- As vacancy near the heterointerface of In$_{0.5}$Al$_{0.5}$As grown pseudomorphically on In$_{0.5}$Ga$_{0.5}$As(001), 3.7 Å into In$_{0.5}$Ga$_{0.5}$As from interface no. 1, site having 2 Ga and 2 In atoms as bonding partners: hybrid DFT (HSE06) (remark: one site in one model; the defect moves or rebonds away from this site) net spin moment (charge state -3) 0.00 μB, shortest distance across the vacancy, Ga-In (charge state -3) 2.66 Å
- (V_O + N) near the interface of amorphous SiO$_2$ with overlying monoclinic HfO$_2$(001), at a depth of 1.5 Å in monoclinic HfO$_2$ from interface 1: hybrid DFT (HSE06) (remark: one site in one model; the defect moves or rebonds away from this site) net spin moment (charge state +3) 2 μB, length of the N atom's shortest bond, to O (charge state +3) 1.263 Å, intrinsic atomic orbital (IAO) charge of the N atom (charge state +3) -0.07 e, largest Hirshfeld spin of one atom, on N (charge state +3) 1.27 μB
- interstitial H near the interface of amorphous La2O3 on amorphous HfO2, 1.2 Å into the amorphous La2O3 from interface 1, bonded to 1 O at charge +1, bonded to 3 La at charge -1: hybrid DFT (HSE06) (remark: one site in one model) net spin moment (charge state +1) 0.00 μB, length of the H atom's shortest bond, to O (charge state +1) 0.966 Å, intrinsic atomic orbital (IAO) charge of the H atom (charge state +1) 0.36 e
- C_Si defect near the polar-face SiO$_2$/4H-SiC interface, a-SiO$_2$/4H-SiC(000$\bar{1}$) C-face, interface 2, 2.3 Å into the a-SiO$_2$, site bonded to 4 O: hybrid DFT (HSE06) (remark: one site in one model; involves a charge that breaks a bond of the interface's own) net spin moment (charge state -1) 1 μB, length of the C atom's shortest bond, to O (charge state -1) 1.375 Å, intrinsic atomic orbital (IAO) charge of the C atom (charge state -1) 0.81 e, largest Hirshfeld spin of one atom, on C (charge state -1) 0.58 μB
- a Ga vacancy near the interface of SiO2 on GaN(1-100), 1.5 Å into the GaN from interface 2, at a site bonded to 4 N: hybrid DFT (HSE06) (remark: one site in one model; the defect moves or rebonds away from this site) net spin moment (charge state +2) 1 μB, shortest distance across the vacancy, N-N (charge state +2) 1.11 Å, largest Hirshfeld spin of one atom, on Ga (charge state +2) 0.21 μB
- dangling bond on a Ga atom bonded to three N, with O added, near the interface of SiO$_2$ on the polar orientations of Al$_{0.25}$Ga$_{0.75}$N, in Al$_{0.25}$Ga$_{0.75}$N, 0.6 Å from the metal-polar Al$_{0.25}$Ga$_{0.75}$N(0001)/SiO$_2$ interface (no. 1): hybrid DFT (HSE06) (remark: one site in one model; the passivant also bonds to other atoms) net spin moment (charge state 0) 1 μB, length of the O atom's shortest bond, to Al (charge state 0) 1.886 Å, intrinsic atomic orbital (IAO) charge of the O atom (charge state 0) -0.57 e, largest Hirshfeld spin of one atom, on O (charge state 0) 0.62 μB
- one O$_2$ molecule on suspended single-layer hexagonal BN with a 10-atom vacancy of two fused hexagonal rings, each of the 8 rim atoms bearing one H, physisorption site on the upper side (defect sides inequivalent after relaxation): rev-vdW-DF2 on r²SCAN+rVV10 geometries (remark: the molecule can also react with the sheet) net spin moment 2 μB
- intact Si-Si bond near the interface of SiO$_2$ atop strain-relaxed Si$_{0.75}$Ge$_{0.25}$(001), 0.7 Å into Si$_{0.75}$Ge$_{0.25}$ from interface no. 2, site having 1 O and 3 Si atoms as bonding partners: hybrid DFT (HSE06) (remark: one site in one model) net spin moment (charge state 0) 0.00 μB, shortest distance across the site, Si-Si (charge state 0) 2.44 Å
- neighbouring Nb_W + P_Se defect pair in a free-standing 2H-WSe$_2$ monolayer: hybrid DFT (HSE06) (remark: the spin is unsure; such sites, shapes and spins missed their lab check) net spin moment (charge 0) 2 μB
- an O vacancy near the interface of amorphous ZrO2 on amorphous Al2O3, 0.6 Å into the amorphous ZrO2 from interface 1, at a site bonded to 3 Zr: hybrid DFT (HSE06) (remark: one site in one model) net spin moment (charge state +2) 0.00 μB, shortest distance across the vacancy, Zr-Zr (charge state +2) 3.68 Å
- interstitial N near the interface of amorphous SiO2 on amorphous InGaZnO4, 1.8 Å into the amorphous InGaZnO4 from interface 2, bonded to 1 Ga + 2 O at charge +3, bonded to 1 In + 1 O + 1 Si + 1 Zn at charge -1: hybrid DFT (HSE06) (remark: one site in one model) net spin moment (charge state +3) 0.00 μB, length of the N atom's shortest bond, to O (charge state +3) 1.207 Å, intrinsic atomic orbital (IAO) charge of the N atom (charge state +3) 0.38 e
- Cl added to a threefold-coordinated C atom (bonded to three Si) near the 4H-SiC(0001)–Al$_2$O$_3$ interface, 1.0 Å inside 4H-SiC from interface 2, Al$_2$O$_3$/4H-SiC on the (000$\bar{1}$) C face: hybrid DFT (HSE06) (remark: one site in one model) net spin moment (charge state 0) 0.00 μB, length of the Cl atom's shortest bond, to C (charge state 0) 1.796 Å, intrinsic atomic orbital (IAO) charge of the Cl atom (charge state 0) 0.13 e
- V_In near the Al$_2$O$_3$/In$_{0.5}$Ga$_{0.5}$As(110) interface, distance 7.0 Å into In$_{0.5}$Ga$_{0.5}$As from interface 2, (110) lower face of In$_{0.5}$Ga$_{0.5}$As meeting Al$_2$O$_3$, site coordinated by 4 As: hybrid DFT (HSE06) (remark: one site in one model) net spin moment (charge state 0) 1 μB, shortest distance across the vacancy, As-As (charge state 0) 3.65 Å, largest Hirshfeld spin of one atom, on As (charge state 0) 0.47 μB
- near-interface Si vacancy, HfO$_2$/SiO$_2$ on (001) Si$_{0.75}$Ge$_{0.25}$ strained to the Si lattice, distance 1.6 Å into Si$_{0.75}$Ge$_{0.25}$ from interface 4, (001) lower face of Si$_{0.75}$Ge$_{0.25}$ meeting SiO$_2$, site coordinated by 4 Si: hybrid DFT (HSE06) (remark: one site in one model; the defect moves or rebonds away from this site) net spin moment (charge state +2) 0.00 μB, shortest distance across the vacancy, Si-Si (charge state +2) 2.98 Å
- a Ge dangling bond (backed by three Ge) with N in place of the Ge near the interface of GeO2 on Ge(001), 0.8 Å into the Ge from interface 1: hybrid DFT (HSE06) (remark: one site in one model) net spin moment (charge state 0) 0.00 μB, length of the N atom's shortest bond, to Ge (charge state 0) 1.907 Å, intrinsic atomic orbital (IAO) charge of the N atom (charge state 0) -0.87 e
- Si dangling bond (backed by two Si and one O) with added O near the interface of HfO2/SiO2 on Si(001), 0.6 Å deep in Si, interface 1, top SiO$_2$/Si(001) interface: hybrid DFT (HSE06) (remark: one site in one model; the passivant also bonds to other atoms; the defect moves or rebonds away from this site) net spin moment (charge state +1) 0.00 μB, length of the O atom's shortest bond, to Si (charge state +1) 1.608 Å, intrinsic atomic orbital (IAO) charge of the O atom (charge state +1) -0.88 e
- O vacancy with added F near the Si$_4$O$_5$N$_2$/Si(001) interface, distance from interface 1 into the amorphous Si$_4$O$_5$N$_2$: 4.7 Å: hybrid DFT (HSE06) (remark: one site in one model) net spin moment (charge state +1) 0.00 μB, length of the F atom's shortest bond, to Si (charge state +1) 1.591 Å, intrinsic atomic orbital (IAO) charge of the F atom (charge state +1) -0.55 e
- O-deficient site (V_O) with 2 H added, close to the a-ZrO$_2$/a-SiO$_2$ interface, distance from interface 1 into the amorphous ZrO$_2$: 0.3 Å: hybrid DFT (HSE06) (remark: one site in one model) net spin moment (charge state -1) 1 μB, largest Hirshfeld spin of one atom, on Zr (charge state -1) 0.35 μB
- Ru_W–H_ad defect pair in a free-standing trigonal-prismatic (2H) WS$_2$ monolayer: hybrid DFT (HSE06) (remark: such sites, shapes and spins missed their lab check) net spin moment (charge +1) 0.0 μB, distance from the Ru atom to its nearest neighbour, S (charge +1) 2.31 Å, Bader charge of the Ru atom (charge +1) 0.46 e, distance from the H atom to its nearest neighbour, S (charge +1) 1.36 Å, height of the H atom above the sheet's outer atomic plane (charge +1) 1.10 Å, Bader charge of the H atom (charge +1) 0.01 e
- a Ga vacancy with added H near the interface of amorphous HfO2 on amorphous InGaZnO4, 1.0 Å into the amorphous InGaZnO4 from interface 1: hybrid DFT (HSE06) (remark: one site in one model) net spin moment (charge state +2) 0.00 μB, length of the H atom's shortest bond, to O (charge state +2) 0.961 Å, intrinsic atomic orbital (IAO) charge of the H atom (charge state +2) 0.38 e
- interstitial H near the interface of SiO$_2$ on Si$_{0.5}$Ge$_{0.5}$(001) strained to Si, 5.4 Å from interface 1 in a-SiO$_2$, bonded to 1 O for q = +1 and to 1 Si for q = -1: hybrid DFT (HSE06) (remark: one site in one model) net spin moment (charge state 0) 1 μB, intrinsic atomic orbital (IAO) charge of the H atom (charge state 0) 0.01 e, largest Hirshfeld spin of one atom, on H (charge state 0) 0.86 μB
- one C atom on free-standing monolayer h-BN with a Stone–Wales defect, penetration transition state, optimized defect has two distinct faces, one denoted upper: rev-vdW-DF2 on r²SCAN+rVV10 geometries (remark: bonds of the sheet break open; the atom heals the defect) net spin moment 2 μB, size of the largest atomic moment that opposes the main one (in its PAW sphere) 0.16 μB, size of the largest atomic moment (in its PAW sphere) 0.68 μB
- V_In close to the interface of HfO$_2$ and In-terminated InAs(001), in the InAs slab, 0.2 Å away from its lower cation-terminated (001) boundary with HfO$_2$ (interface no. 2), bonded neighbours 2 As and 3 O: hybrid DFT (HSE06) (remark: one site in one model; the defect moves or rebonds away from this site) net spin moment (charge state -3) 0.00 μB, shortest distance across the vacancy, O-O (charge state -3) 2.53 Å
- P_S in free-standing monolayer 2H-MoS$_2$ under 2% biaxial tensile strain: hybrid DFT (HSE06) (remark: such sites, shapes and spins missed their lab check) net spin moment (charge +1) 0.0 μB, distance from the P atom to its nearest neighbour, Mo (charge +1) 2.36 Å, net spin moment (charge 0) 1 μB, distance from the P atom to its nearest neighbour, Mo (charge 0) 2.38 Å, Bader charge of the P atom (charge 0) -0.39 e, net spin moment (charge -1) 0.0 μB
- •N≡Si2Ga dangling bond with an added F, near the interface of Si$_3$N$_4$ on polar-face Al$_{0.25}$Ga$_{0.75}$N, Al$_{0.25}$Ga$_{0.75}$N(0001) metal face/a-Si$_3$N$_4$ interface 1, 1.3 Å into the Si$_3$N$_4$: hybrid DFT (HSE06) (remark: one site in one model; the passivant also bonds to other atoms) net spin moment (charge state 0) 0.00 μB, length of the F atom's shortest bond, to N (charge state 0) 1.423 Å, intrinsic atomic orbital (IAO) charge of the F atom (charge state 0) -0.15 e
- O vacancy with 2 H atoms added near the interface between amorphous HfO$_2$ and monolayer MoS$_2$, distance from interface 1 into the amorphous HfO$_2$: 1.1 Å: HSE06+D3(BJ) (remark: one site in one model) net spin moment (charge state +2) 0.00 μB
- regular N atom (as a self-trapping site) near the interface of SiO2 on Si3N4, layer: amorphous Si$_3$N$_4$, distance from interface 1: 3.1 Å, bonded atoms: 3 Si: hybrid DFT (HSE06) (remark: one site in one model) net spin moment (charge state -1) 1 μB, largest Hirshfeld spin of one atom, on Si (charge state -1) 0.51 μB
- an O vacancy near the interface of amorphous Al2O3 on ZnO(11-20), 4.2 Å into the amorphous Al2O3 from interface 1, at a site bonded to 3 Al: hybrid DFT (HSE06) (remark: one site in one model) net spin moment (charge state +2) 0.00 μB, shortest distance across the vacancy, Al-Al (charge state +2) 3.83 Å
- F-decorated O vacancy near the interface of amorphous La$_2$O$_3$ on amorphous SiO$_2$, distance from interface 1 into the amorphous SiO$_2$: 0.3 Å: hybrid DFT (HSE06) (remark: one site in one model; its depth differs with its charge) net spin moment (charge state -1) 0.00 μB, length of the F atom's shortest bond, to La (charge state -1) 2.392 Å, intrinsic atomic orbital (IAO) charge of the F atom (charge state -1) -0.47 e
- H interstitial near the o-HfO$_2$(100)/a-Al$_2$O$_3$ interface, 3.5 Å from interface 1 in a-Al$_2$O$_3$, bonded to 1 O for q = +1 and to 2 Al for q = -1: hybrid DFT (HSE06) (remark: one site in one model) net spin moment (charge state -1) 0.00 μB, length of the H atom's shortest bond, to Al (charge state -1) 1.699 Å, intrinsic atomic orbital (IAO) charge of the H atom (charge state -1) -0.27 e
- Ge dangling bond (backed by two Ge and one Si) with N in place of the Ge near the interface of SiO2 on relaxed Si0.25Ge0.75(001), depth in Si$_{0.25}$Ge$_{0.75}$ = 0.5 Å, relative to interface 2: hybrid DFT (HSE06) (remark: one site in one model) net spin moment (charge state -1) 1 μB, length of the N atom's shortest bond, to Si (charge state -1) 1.728 Å, intrinsic atomic orbital (IAO) charge of the N atom (charge state -1) -0.95 e, largest Hirshfeld spin of one atom, on Ge (charge state -1) 0.13 μB
- gallium vacancy near the interface of an Al$_2$O$_3$ layer on the Ga-terminated GaAs(001) surface, 9.0 Å into the GaAs from interface 2, the lower cation-terminated (001) face of GaAs against Al2O3, at a site bonded to 4 As: hybrid DFT (HSE06) (remark: one site in one model; the defect moves or rebonds away from this site) net spin moment (charge state 0) 1 μB, shortest distance across the vacancy, As-As (charge state 0) 2.48 Å, largest Hirshfeld spin of one atom, on Ga (charge state 0) 0.31 μB